Computed values

r2SCAN+rVV10 predicts that the reaction N-Ta(NtBu)(NEt2)2* + NH2 → N-Ta(NtBu)(NEt2)(NEtCHMe)* + NH3 (hydrogen abstraction by a radical; following N-H* + Ta(NtBu)(NEt2)3 → N-Ta(NtBu)(NEt2)2* + HNEt2; the grafted Ta is bonded to one N of the surface) on TaN(0001) (θ phase), NH-terminated with every next-layer N site filled by NH (surface cell area 0.89 nm²) has a transition-state Bader charge of the reacting C atom of 0.34 e, a transition-state Bader charge of the reacting H atom of 0.16 e and a transition-state Bader charge of the reacting N atom of -0.86 e.